DFT results

formula	theory	remark	result
Ni₃P(100) (I4̄) on top of CuPN₂(101) (I4̄2d)	r2SCAN+rVV10	this method failed a lab check: work of separation	work of separation per unit area 2.94 J m⁻²
GeTe(110) (Fm3̄m) on top of ZrO₂(001) (P4₂/nmc), lattice match 3	r2SCAN+rVV10	-	work of separation per unit area 0.335 J m⁻²; minimum atom–atom distance between film and substrate 2.35 Å; interfacial dipole shift 0.0268 eV